Q: What does r2SCAN+D3(BJ) give for monoclinic C14H10N4S4 [C2/m] (-3.6% uniaxial strain along [001], other dimensions held)?
A: The near-Fermi-level density of states (DOS, window half-width ≈ 0.4 eV) is 0.168 states/eV per atom, the strain energy Es is 3.479 meV per atom and the axial stress under uniaxial loading (tensile positive) is -3.315 GPa.

Task: estimate the HSE06 hybrid DFT result for trigonal CsNiRhCl6 [P-31m] (+1.5% shear strain between [11-20] and [1-100]).
Answer: calculated bandgap 0.0 eV

Task: estimate the GGA-PBEsol result for monoclinic Ca8Te3SeH8 [C2/m] (remark: doubtful).
Answer: hole conductivity effective mass (directional harmonic mean) 0.537 m_0

Task: estimate the SevenNet-l3i5 (machine-learned potential) result for rhombohedral Ba2MgN6Ge6O6 [R-3] (remark: without LO-TO splitting).
Answer: highest Γ-point phonon frequency 803 1/cm

Q: What does r2SCAN meta-GGA give for tetragonal MgHgSi2P4 [I-4]?
A: The electron effective mass m* is 0.29 m_0.

Task: estimate the r2SCAN meta-GGA result for orthorhombic Cd2SnCuO4 [Imm2].
Answer: V/N 16 A^3/atom

Task: estimate the HSE06 hybrid DFT result for tetragonal RaCr2Bi2 [I4/mmm] (+2% biaxial strain in the (110) plane).
Answer: magnetization M 0.0 μB/atom

Q: What does DFT-LDA give for trigonal H8TiAs2F6 [P-3m1] (remark: doubtful)?
A: The electron effective mass m* is 4.70 m_0.

Q: What does GGA-PBEsol give for ZrNbCAs [P63mc]?
A: The V/N is 15 A^3/atom.

Q: What does HSE06 hybrid DFT give for monoclinic Rb2SrSn2S4 [C2/m] (-1% biaxial strain in the (001) plane)?
A: The cell length a is 17.66 angstrom, the b is 4.091 angstrom, the unit cell dimension c is 8.543 angstrom, the crystallographic density Dx is 3.774 g cm⁻³, the ⟨dNN⟩ is 2.753 angstrom and the shortest bond length from S to its first coordination sphere is 2.494 angstrom.

Q: What does r2SCAN meta-GGA give for cubic Mn3Si [Pm-3n] (no spin)?
A: The near-Fermi-level density of states (DOS, window half-width ≈ 0.2 eV) is 1.514 states/eV per atom.

Q: What does GGA-PBEsol give for triclinic ordered Hf0.125Ti0.875O2 [P1] (+2% uniaxial strain along [001], other dimensions held)?
A: The electron effective mass m* is 1.65 m_0.

Task: estimate the r2SCAN meta-GGA result for tetragonal TiGeO4 [I-4].
Answer: elastic stiffness constant C33 42.53 GPa, elastic stiffness constant C44 5.84 GPa, Voigt-Reuss-Hill Poisson ratio ν_VRH 0.092, polycrystalline P-wave velocity 3.179 km/s and Debye temperature derived from elastic moduli 253.3 K

Task: estimate the HSE06 hybrid DFT result for rhombohedral BeCd4S5 [R3m].
Answer: calculated min. direct gap 2.360 eV

Task: estimate the DFT-LDA result for trigonal Pb2CdI6 [P-31m] (remark: without LO-TO splitting).
Answer: highest Γ-point phonon frequency 132 1/cm

Task: estimate the TM result for cubic Ba2CoOsO6 [Fm-3m].
Answer: near-Fermi-level density of states (DOS, window half-width ≈ 0.2 eV) 0.784 states/eV per atom, spin polarization near EF 28.99 % and maximum local spin moment 2.607 μB

Q: What does r2SCAN+rVV10 give for trigonal GaBNSb [P3m1] (at 4.5 GPa)?
A: The near-Fermi-level density of states (DOS, window half-width ≈ 0.4 eV) is 0.134 states/eV per atom.

Q: What does GGA-PBEsol give for orthorhombic NpPt [Cmcm] (+2% biaxial strain in the (001) plane)?
A: The V/N is 21 A^3/atom.

Task: estimate the r2SCAN meta-GGA result for MgZnSiAl2 [I4mm] (+3% uniaxial strain along [110]).
Answer: near-Fermi-level density of states (DOS, window half-width ≈ 0.2 eV) 0.303 states/eV per atom, strain energy Es 3.197 meV per atom and axial stress under uniaxial loading (tensile positive) 2.010 GPa

Q: What does GGA-PBEsol give for AgAl5 [P4/mmm]?
A: The near-Fermi-level density of states (DOS, window half-width ≈ 0.2 eV) is 0.363 states/eV per atom.

Q: What does MACE-MPA-0 (machine-learned potential) give for WTi2O6 [C2] (remark: doubtful: it relaxed to a cell whose proportions differ from the given one's by over 8%)?
A: The VRH shear modulus G is 9.39 GPa, the modulus of elasticity (Hill average) is 26.31 GPa, the Voigt-Reuss-Hill Poisson ratio ν_VRH is 0.401, the polycrystalline P-wave velocity is 4.153 km/s, the transverse wave speed cT in a polycrystalline solid is 1.689 km/s and the Debye temperature derived from elastic moduli is 206.2 K.

Task: estimate the HSE06 hybrid DFT result for hexagonal CuCrO2 [P6_3/mmc] (-0.75% biaxial strain in the (0001) plane).
Answer: magnetization M 0.8 μB/atom

Task: estimate the PET-OMAD-S+D3(BJ) (machine-learned potential) result for rhombohedral Bi2S2Se [R3m] (remark: without LO-TO splitting).
Answer: highest Γ-point phonon frequency 254 1/cm

Q: What does r2SCAN+D4 give for AgSb2F12 [P-1] (+1.6% biaxial strain in the (001) plane) (remark: doubtful: the average over energy may be far from the value at the Fermi level itself, and can even change the other way)?
A: The near-Fermi-level density of states (DOS, window half-width ≈ 0.4 eV) is 0.208 states/eV per atom.